We ran PET-MAD-S 1.6 (machine-learned potential) on SnGe3Si8 (space group P3m1, no. 156) and found that its shear modulus (Hill average) is 46.28 GPa, its Young's modulus (Hill average) is 115.7 GPa, its elastic constant C11 is 143.9 GPa, its elastic constant C12 is 47.24 GPa, its elastic constant C13 is 38.08 GPa and its elastic constant C33 is 161.3 GPa.

We ran SevenNet-l3i5+D3(BJ) (machine-learned potential) on KSr2AsO (space group P4/mmm) and found that its shear modulus (Hill average) is 27.16 GPa, its Young's modulus (Hill average) is 68.05 GPa, its elastic constant C11 is 83.81 GPa, its elastic constant C12 is 31.52 GPa, its elastic constant C13 is 17.53 GPa and its elastic constant C33 is 112.8 GPa.

When Zn2Ga2Sn2Bi5Sb (space group C2, no. 5) is calculated with PET-OMat-S (machine-learned potential), the shear modulus (Hill average) is 16.11 GPa, the Young's modulus (Hill average) is 41.78 GPa, the highest zone-centre vibration of the computed cell is 178.1 cm⁻¹, the energy of mixing from ZnGaSnSb3 and ZnGaSnBi3 in the Imm2 structure is -2.580 meV/atom, the Poisson's ratio (Hill average) is 0.296 and the longitudinal speed of sound in a polycrystal is 2.896 km/s.

When SrBe2PAs (space group I4mm) is calculated with PBEsol, the shear modulus (Hill average) is 37.55 GPa, the Young's modulus (Hill average) is 95.68 GPa, the elastic constant C11 is 172.5 GPa, the elastic constant C12 is 11.95 GPa and the elastic constant C13 is 36.52 GPa.

We ran PET-OMAD-S (machine-learned potential) on Zr2Zn2GaGe (space group P-6m2) and found that its shear modulus (Hill average) is 65.91 GPa, its Young's modulus (Hill average) is 166.0 GPa, its elastic constant C11 is 215.6 GPa, its elastic constant C12 is 70.62 GPa, its elastic constant C13 is 86.09 GPa and its elastic constant C33 is 136.9 GPa.

We ran SG4 on RbNaMg2As2 (space group P4mm, no. 99) and found that its shear modulus (Hill average) is 14.66 GPa, its Young's modulus (Hill average) is 36.36 GPa, its elastic constant C11 is 68.85 GPa, its elastic constant C12 is 6.72 GPa and its elastic constant C13 is 14.09 GPa.

We ran PET-OMat-S+D3(BJ) (machine-learned potential) on In3GaTe2S2 (space group Cm, no. 8) and found that its shear modulus (Hill average) is 11.66 GPa, its Young's modulus (Hill average) is 30.25 GPa, its highest zone-centre vibration of the computed cell is 280.6 cm⁻¹ and its Poisson's ratio (Hill average) is 0.297.

When Na3F2Cl (space group P-3m1, no. 164) is calculated with PET-MAD-S 1.6 (machine-learned potential), the shear modulus (Hill average) is 24.82 GPa, the Young's modulus (Hill average) is 61.92 GPa, the elastic constant C11 is 72.24 GPa, the elastic constant C12 is 25.57 GPa, the elastic constant C13 is 27.18 GPa and the elastic constant C33 is 63.68 GPa.

When CsAg2Bi (space group Pmmn, no. 59) is calculated with PET-MAD-S 1.6 (machine-learned potential), the shear modulus (Hill average) is 8.49 GPa, the Young's modulus (Hill average) is 21.98 GPa, the highest zone-centre vibration of the computed cell is 159.7 cm⁻¹, the Poisson's ratio (Hill average) is 0.295, the longitudinal speed of sound in a polycrystal is 2.095 km/s and the transverse speed of sound in a polycrystal is 1.130 km/s.

We ran PET-MAD-S 1.6 (machine-learned potential) on GaVO4 (space group I-4, no. 82) and found that its shear modulus (Hill average) is 11.82 GPa, its Young's modulus (Hill average) is 25.38 GPa, its elastic constant C11 is 33.90 GPa, its elastic constant C12 is -15.89 GPa, its elastic constant C13 is 5.79 GPa and its elastic constant C33 is 40.70 GPa.

We ran SevenNet-l3i5+D3(BJ) (machine-learned potential) on NaGeSb (space group R3m, no. 160) (remark: doubtful: it relaxed to a cell whose proportions differ from the given one's by over 8%) and found that its shear modulus (Hill average) is 11.77 GPa, its Young's modulus (Hill average) is 30.60 GPa, its elastic constant C11 is 44.96 GPa, its elastic constant C12 is 21.60 GPa, its elastic constant C13 is 14.97 GPa and its elastic constant C33 is 38.25 GPa.

We ran MACE-MPA-0 (machine-learned potential) on LuSb2O4Cl (space group P4/mmm, no. 123) and found that its shear modulus (Hill average) is 46.36 GPa, its Young's modulus (Hill average) is 117.6 GPa, its elastic constant C11 is 187.6 GPa, its elastic constant C12 is 101.2 GPa, its elastic constant C13 is 34.78 GPa and its elastic constant C33 is 105.1 GPa.

When AuNi2Si (space group I4/mcm) is calculated with MACE-MPA-0 (machine-learned potential), the shear modulus (Hill average) is 49.80 GPa, the Young's modulus (Hill average) is 134.1 GPa, the elastic constant C11 is 214.3 GPa, the elastic constant C12 is 92.86 GPa, the elastic constant C13 is 108.4 GPa and the elastic constant C33 is 270.9 GPa.

We ran SevenNet-0 (machine-learned potential) on KHBr2 (space group R-3m) and found that its shear modulus (Hill average) is 1.66 GPa, its Young's modulus (Hill average) is 4.64 GPa, its elastic constant C11 is 8.34 GPa, its elastic constant C12 is 5.63 GPa, its elastic constant C13 is 7.91 GPa and its elastic constant C33 is 19.03 GPa.

We ran PET-OMAD-S (machine-learned potential) on Ba2AlGeP (space group P21/m, no. 11) and found that its shear modulus (Hill average) is 17.07 GPa, its Young's modulus (Hill average) is 43.90 GPa, its Poisson's ratio (Hill average) is 0.286, its longitudinal speed of sound in a polycrystal is 3.539 km/s, its transverse speed of sound in a polycrystal is 1.937 km/s and its elastic Debye temperature is 207.9 K.

When A15 Mo3Pt is calculated with PBEsol, the shear modulus (Hill average) is 93.70 GPa, the Young's modulus (Hill average) is 253.9 GPa, the elastic constant C11 is 532.1 GPa, the elastic constant C12 is 171.4 GPa, the elastic constant C44 is 58.49 GPa and the Poisson's ratio (Hill average) is 0.355.